DFT results

Q: What does r²SCAN+rVV10 give for KCu₂NbSe₄ (potassium copper niobium selenide) in Ama2, no. 40?
A: The bulk modulus is 27 GPa.

Task: estimate the r²SCAN+rVV10 result for PtSnS₄ (platinum tin sulfide) in C2/m, no. 12.
Answer: bulk modulus 45 GPa

Q: What does r2SCAN give for the Pt-Cu-Au compound Pt₂Cu₂Au₃ in P1̄, no. 2?
A: The bulk modulus is 180 GPa.

Task: estimate the r²SCAN+rVV10 result for C₉H₁₀NO₉Sm in P1̄, no. 2.
Answer: bulk modulus 18 GPa